Task: estimate the r²SCAN+rVV10 result for MoNbSe4 (Cm, No. 8) (remark: doubtful: it includes the strain energy of another functional's geometry).
Answer: E_form -0.8 eV per atom

Q: What does PBEsol give for AlIn4Sb5 (Cm, No. 8)?
A: The E_form is -0.1 eV per atom.

Task: estimate the PBEsol result for cesium magnesium tribromide (P63/mmc, No. 194).
Answer: E_form -1.8 eV per atom

Q: What does PBEsol give for AlIn5N6 (P31m, No. 157)?
A: The E_form is -0.3 eV per atom.

Task: estimate the PET-OMAD-S (machine-learned potential) result for Ti3LaSi4 (Pm, No. 6).
Answer: E_form -0.6 eV per atom

Q: What does rev-vdW-DF2 give for a sheet of HfSeTe (P3m1) (1 layer)?
A: The E_form is -1.1 eV per atom.

Task: estimate the r²SCAN result for Al2PAs (R3m, No. 160) (remark: doubtful: it includes the strain energy of another functional's geometry).
Answer: E_form -0.7 eV per atom

Q: What does r²SCAN+rVV10 give for a 2D sheet of BiSbSeTe2?
A: The E_form is -0.2 eV per atom.

Q: What does LDA give for Zr3Si3N8 (R-3m, No. 166)?
A: The E_form is -1.5 eV per atom.

Q: What does PBEsol+D3 give for BiCuSCl2 (Cmcm, No. 63) (remark: doubtful: it includes the strain energy of another functional's geometry)?
A: The E_form is -0.7 eV per atom.

Q: What does MACE-MPA-0 (machine-learned potential) give for cubic scandium mononitride?
A: The E_form is -2.0 eV per atom.
When it is measured, the formation enthalpy is -284.5 kJ/mol (single crystal, 298 K).

Q: What does optB88-vdW give for a sheet of WMoTe4 (Pm) (1 layer) (remark: doubtful: it includes the strain energy of another functional's geometry)?
A: The E_form is 0.0 eV per atom.

Q: What does PET-OMat-S (machine-learned potential) give for W2NbTaS8 (Pmm2, No. 25) (remark: doubtful: it includes the strain energy of another functional's geometry)?
A: The E_form is -0.9 eV per atom.

Q: What does MACE-MPA-0 (machine-learned potential) give for In5As3Sb2 (Cm, No. 8)?
A: The E_form is -0.2 eV per atom.

Task: estimate the LDA result for Zn4ZrP2As2 (P4/mmm).
Answer: E_form -0.3 eV per atom

Task: estimate the SevenNet-l3i5+D3(BJ) (machine-learned potential) result for In3Al2P2As3 (R3m).
Answer: E_form -0.3 eV per atom

Task: estimate the PBEsol result for AlGa2P2Sb (P3m1, No. 156).
Answer: E_form -0.3 eV per atom

Task: estimate the PBEsol result for Ge2SnN4 (Pm).
Answer: E_form 0.0 eV per atom

Q: What does LDA give for SiGe5C6 (P31m)?
A: The E_form is 0.3 eV per atom.

Q: What does PBEsol give for TaHfB4 (Immm, No. 71)?
A: The E_form is -0.9 eV per atom.

Q: What does revPBE+D3(BJ) give for Ge5SiN8 (I-4)?
A: The E_form is -0.2 eV per atom.

Q: What does r²SCAN give for ScIn3Al2N6 (Cm)?
A: The E_form is -0.9 eV per atom.

Task: estimate the r²SCAN result for AlIn3Ga2Te4S4 (Pm) (remark: doubtful: it includes the strain energy of another functional's geometry).
Answer: E_form -0.5 eV per atom

Q: What does PBE give for Pb2Sr2As3Cl3 (Cm, No. 8)?
A: The E_form is -1.1 eV per atom.